Calculated properties

formula	symmetry	case	method	remark	surface energy σ [J m-2]
intermetallic Nb₂WMo₆	C2/m, no. 12	(110) facet, 8.4 Å thick film	r2SCAN meta-GGA	-	3.30
YScCu2	P4/mmm	(110) surface, 4.7 Å film	HSE06 hybrid DFT	doubtful: it includes the strain energy of another functional's geometry	1.16
intermetallic MoNiCu	P6̄m2, no. 187	(112̄0) facet, 10.2 Å thick film	r2SCAN meta-GGA	-	2.69
intermetallic Ti₂Pd₃	Cmcm, no. 63	(110) facet, 8.9 Å thick film	HSE06 hybrid DFT	doubtful: it includes the strain energy of another functional's geometry	1.85
Ca6NiSb2	P-62m	(10-10) surface, 14.2 Å film	SevenNet-l3i5 (machine-learned potential)	-	0.37
intermetallic Sc₄Pt₃Ga	R3̄m, no. 166	(112̄0) facet, 6.9 Å thick film	r2SCAN meta-GGA	-	1.26
titanium platinum telluride (Ti₆PtTe₂)	P6̄2m, no. 189	(101̄0) facet, 12.5 Å thick film	HISS	doubtful: it includes the strain energy of another functional's geometry	1.52
intermetallic Ru₂CoCuAl₄	P4mm, no. 99	(110) facet, 10.5 Å thick film	GGA-PBEsol	-	2.13
intermetallic Co₆GaAl₅	Cmmm, no. 65	(010) facet, 12.0 Å thick film	DFT-LDA	doubtful: it includes the strain energy of another functional's geometry	2.50
titanium gallium carbide (Ti₂GaC)	R3m, no. 160	(112̄0) facet, 6.1 Å thick film	r2SCAN meta-GGA	-	2.37
intermetallic TiPd₇	I4/mmm, no. 139	(100) facet, 7.7 Å thick film	MEAM (force field)	-	2.06
Ni2AgCuIn8	P422	(110) surface, 4.6 Å film	r²SCAN+rVV10	-	0.88
magnesium copper phosphide (MgCuP)	F4̄3m, no. 216	(110) facet, 6.1 Å thick film	GGA-PBEsol	-	0.87
As3 Ga6 P2 Sb1	Cm, no. 8	(010) facet, 17.9 Å thick film	GGA-PBEsol	-	0.63
intermetallic ScZr₈	I4/mmm, no. 139	(001) facet, 6.6 Å thick film	MACE-MPA-0 (machine-learned potential)	-	1.31
HfAu5	Cmmm	(100) surface, 13.0 Å film	r2SCAN meta-GGA	-	1.07
C2 Sb1 Sn1 Zr4	P6̄m2, no. 187	(112̄0) facet, 6.7 Å thick film	r2SCAN meta-GGA	-	1.80
Sr2Rh	Fm-3m	(110) surface, 10.2 Å film	HISS	doubtful: it includes the strain energy of another functional's geometry	0.53
intermetallic TaRu₂In	P4/mmm, no. 123	(110) facet, 6.7 Å thick film	r²SCAN+rVV10	-	2.51
barium gold tin arsenide (Ba₂Au₂SnAs)	P6̄m2, no. 187	(112̄0) facet, 4.6 Å thick film	HSE06 hybrid DFT	doubtful: it includes the strain energy of another functional's geometry	0.62
intermetallic BaIr₂Sn₂	I4/mmm, no. 139	(100) facet, 4.4 Å thick film	BEEF-vdW	doubtful: it includes the strain energy of another functional's geometry	0.75
Y4NbN5	I4	(110) surface, 15.8 Å film	r2SCAN meta-GGA	-	1.82
intermetallic Ru₂CuAl₃	P4/mmm, no. 123	(101) facet, 11.4 Å thick film	GGA-PBEsol	-	2.71
As1 Li2 S4 Tl1	I4̄2m, no. 121	(100) facet, 16.5 Å thick film	TM	doubtful: it includes the strain energy of another functional's geometry	0.34
intermetallic Nb₂Rh	I4/mcm, no. 140	(101) facet, 6.0 Å thick film	r²SCAN+SOC	doubtful: it includes the strain energy of another functional's geometry	2.46
Cl5 Fr2 O1 Ta1	I4mm, no. 107	(100) facet, 10.6 Å thick film	HSE06 hybrid DFT	-	0.08
thallium(I) astatide	Fm3̄m, no. 225	(001) facet, 3.5 Å thick film	r2SCAN meta-GGA	-	0.14
NiSn2	Pnma	(010) surface, 6.0 Å film	r2SCAN meta-GGA	-	0.73
hafnium sulfide (Hf₄S)	P2/c, no. 13	(001) facet, 5.7 Å thick film	PET-OMat-S (machine-learned potential)	-	1.64
intermetallic Nb₂Co₃Zn₂	R3̄m, no. 166	(0001) facet, 12.6 Å thick film	PET-OMat-S (machine-learned potential)	-	1.04
yttrium scandium nitride (Y₂ScN₃)	Immm, no. 71	(010) facet, 9.5 Å thick film	HISS	doubtful: it includes the strain energy of another functional's geometry	1.14
MgZr2Pt	P4mm	(110) surface, 9.4 Å film	GGA-PBEsol	-	1.58